Calculated properties

Calculations on a free-standing (110) nanofilm (thickness 1.14 nm) of WSi2 (I4/mmm, no. 139) (5 layers of atoms, upper face decorated with ordered fluorine adatoms at an areal density of 5.6 nm⁻²) with DFT (r2SCAN) (remark: magnetic here, unlike the bulk, perhaps spuriously) yield a relaxed interlayer spacing (layers 1 and 2 from the top) of 2.264 Å, a relaxed interlayer spacing (layers 2 and 3 from the top) of 2.282 Å and a relaxed interlayer spacing (layers 3 and 4 from the top) of 2.273 Å.
Calculations on a free-standing (0001) nanofilm (thickness 1.28 nm) of WC (P-6m2, no. 187) (9 atomic planes, W termination on each side, ordered O adsorption on the top surface at 6.8 atoms nm⁻²) with DFT (r2SCAN) yield a relaxed interlayer spacing (layers 1 and 2 from the top) of 1.380 Å, a relaxed interlayer spacing (layers 2 and 3 from the top) of 1.435 Å and a relaxed interlayer spacing (layers 3 and 4 from the top) of 1.417 Å.